r2SCAN+rVV10 predicts that NaIn7Sb7 (P-3m1) has an average surface energy γ_avg of the Wulff particle of 0.36 J/m^2, a percentage area of the main crystallographic form in the equilibrium habit of 46 %, a Wulff shape flatness of 1.49, an elongation of the crystal's equilibrium form of 1, a sphericity of the Wulff shape of 0.84 and a formation energy E_f of 5 nm NPs of -0.095 eV per atom. r2SCAN+rVV10 predicts that Nd2CoNiSi2 (P-4m2) has an average surface energy γ_avg of the Wulff particle of 1.17 J/m^2, a percentage area of the main crystallographic form in the equilibrium habit of 47 %, a Wulff shape flatness of 2.06, an elongation of the crystal's equilibrium form of 1, a sphericity of the Wulff shape of 0.83 and a formation energy E_f of 5 nm NPs of -0.520 eV per atom. r2SCAN+rVV10 gives Nd11As11Se10 (C2/m) an average surface energy γ_avg of the Wulff particle of 0.78 J/m^2, a percentage area of the main crystallographic form in the equilibrium habit of 38 %, a Wulff shape flatness of 1.48, an elongation of the crystal's equilibrium form of 1.02, a sphericity of the Wulff shape of 0.83 and a formation energy E_f of 5 nm NPs of -1.531 eV per atom. r2SCAN+rVV10 gives Ba7B30 (P4/mmm, No. 123) (face: (1 1 5)) an average surface energy γ_avg of the Wulff particle of 0.81 J/m^2, a percentage area of the main crystallographic form in the equilibrium habit of 72 %, a Wulff shape flatness of 4.89, an elongation of the crystal's equilibrium form of 1, a sphericity of the Wulff shape of 0.62 and a formation energy E_f of 5 nm NPs of -0.324 eV per atom. r2SCAN+U predicts that brannerite-type V2MgO6 (C2/m, No. 12) has an average surface energy γ_avg of the Wulff particle of 0.70 J/m^2, a percentage area of the main crystallographic form in the equilibrium habit of 24 %, a Wulff shape flatness of 1.37, an elongation of the crystal's equilibrium form of 1.02, a sphericity of the Wulff shape of 0.90 and a formation energy E_f of 5 nm NPs of -2.471 eV per atom. PBEsol predicts that Tl2Nb5Te2 (P4/nmm, No. 129) has an average surface energy γ_avg of the Wulff particle of 0.43 J/m^2, a percentage area of the main crystallographic form in the equilibrium habit of 72 %, a Wulff shape flatness of 4.98, an elongation of the crystal's equilibrium form of 1, a sphericity of the Wulff shape of 0.60 and a formation energy E_f of 5 nm NPs of -0.051 eV per atom. r2SCAN gives Mn3WB4 (Pm, No. 6) an average surface energy γ_avg of the Wulff particle of 2.82 J/m^2, a percentage area of the main crystallographic form in the equilibrium habit of 21 %, a Wulff shape flatness of 1.08, an elongation of the crystal's equilibrium form of 1.03, a sphericity of the Wulff shape of 0.95 and a formation energy E_f of 5 nm NPs of -0.236 eV per atom. r2SCAN+rVV10 gives Zn2Ni6Sr4NaSi (P-3m1, No. 164) an average surface energy γ_avg of the Wulff particle of 0.59 J/m^2, a percentage area of the main crystallographic form in the equilibrium habit of 62 %, a Wulff shape flatness of 3.07, an elongation of the crystal's equilibrium form of 1 and a formation energy E_f of 5 nm NPs of -0.073 eV per atom. r2SCAN gives CsTb7Ni4Cu12Si14Sb2 (P4/mmm) an average surface energy γ_avg of the Wulff particle of 0.62 J/m^2, a percentage area of the main crystallographic form in the equilibrium habit of 73 %, a Wulff shape flatness of 5.08, an elongation of the crystal's equilibrium form of 1, a sphericity of the Wulff shape of 0.61 and a formation energy E_f of 5 nm NPs of -0.523 eV per atom. r2SCAN+rVV10 predicts that PdO2 (Pnnm, No. 58) has an average surface energy γ_avg of the Wulff particle of 1.31 J/m^2, a percentage area of the main crystallographic form in the equilibrium habit of 59 %, a Wulff shape flatness of 2.46, an elongation of the crystal's equilibrium form of 1.15, a sphericity of the Wulff shape of 0.79 and a formation energy E_f of 5 nm NPs of -0.346 eV per atom. r2SCAN gives K2La2AlNb2O10 (I4/mmm) (face: (0 0 1)) an average surface energy γ_avg of the Wulff particle of 0.49 J/m^2, a percentage area of the main crystallographic form in the equilibrium habit of 70 %, a Wulff shape flatness of 4.3, an elongation of the crystal's equilibrium form of 1, a sphericity of the Wulff shape of 0.65 and a formation energy E_f of 5 nm NPs of -3.043 eV per atom. r2SCAN+U predicts that FeOF (Pnma, No. 62) has an average surface energy γ_avg of the Wulff particle of 0.75 J/m^2, a percentage area of the main crystallographic form in the equilibrium habit of 43 %, a Wulff shape flatness of 1.91, an elongation of the crystal's equilibrium form of 1.12, a sphericity of the Wulff shape of 0.85 and a formation energy E_f of 5 nm NPs of -2.021 eV per atom.